formula  functional  remark  activation barrier from the separately adsorbed reactants [eV]
reaction Rh(CH2CHCHCH2)(Cp)* + O* → Rh(CH2CHCCH2)(Cp)* + OH* on Rh(211)  optB88-vdW//rev-vdW-DF2  the same calculation in rev-vdW-DF2 missed its lab check  1.33
the reaction Ir(CO)3* + AlH3Cl* → IrH(CO)3* + AlH2Cl* on Ir(111)  RPBE//rev-vdW-DF2  a bond is so stretched that an adsorbate may be little more than its pieces; an earlier saddle may be higher  0.45
the reaction NH3* + O* → NH2* + OH* on Mo(111)  optB88-vdW//rev-vdW-DF2  the same calculation in rev-vdW-DF2 missed its lab check  0.27
c-[C(CH$_2$CH$_2$)CH(O)CHCHCHCH]* + O* → c-[C(CH$_2$CH)CH(O)CHCHCHCH]* + OH* on Ru(10$\bar{1}$1)  optB88-vdW//rev-vdW-DF2  the same calculation in rev-vdW-DF2 missed its lab check  1.31
MoH$_2$_ads + H_ads → MoH_ads + H$_2$_ads on the Si termination of hexagonal MoSi$_2$(10$\bar{1}$1)  optB88-vdW//rev-vdW-DF2  the same calculation in rev-vdW-DF2 missed its lab check; the surface itself rearranges; an adsorbed atom has sunk below the surface; the saddle is only one stage's, and another may be higher; DFT didn't follow the whole path  0.83
reaction of Al(N(CH$_3$)$_2$)2* with Ta(CH$_3$)$_3$Cl$_2$* to form Al(N(CH$_3$)$_2$)2Cl* and Ta(CH$_3$)$_3$Cl* on Al-terminated Al$_3$Ta(110)  r²SCAN+rVV10//rev-vdW-DF2  the same calculation in rev-vdW-DF2 missed its lab check; an adsorbed state has a lower form, perhaps behind a barrier; the program warned about an electronic state; a lower minimum lies just before the saddle; the top lies below the separated reactants or products  -0.68
the reaction NiCl2* + Si* → NiCl* + SiCl* on Si-terminated NiSi2(111)  rev-vdW-DF2  this method missed its lab check; the path may rise further; the barrier may be too low, as DFT didn't follow the whole path; a lower minimum lies just before the saddle; only an estimate, as no saddle converged  0.16
the reaction NbCp(CO)4* + H* → Nb(CO)4* + CpH* on Si-terminated NbSi2(10-12)  optB88-vdW//rev-vdW-DF2  the same calculation in rev-vdW-DF2 missed its lab check; the saddle is only one stage's, and another may be higher; the barrier may be far too high, as the path may not begin at the reactant's lowest pose; DFT didn't follow the whole path  1.82